DFT results

We ran DFT-r2SCAN on YRuSi (P4/nmm) and found that its theoretical density is 6.30 g/cm3, its E$_{compound}$ − E$_{competing}$ phases is -28 meV per atom, its cohesive energy is 5.91 eV/atom and its total density of states (TDOS) at E$_F$ is 0.60 per eV per atom.

We ran r2SCAN+rVV10 on EuCu$_2$Te$_2$ (P$\bar{3}$m1) (remark: the magnetic order is undecided) and found that its maximum magnetic moment on an individual atom is 6.89 μB, its saturation magnetization is 0.67 T and its energy gain of the FM state over the most stable alternative spin configuration is 1 meV per magnetic atom.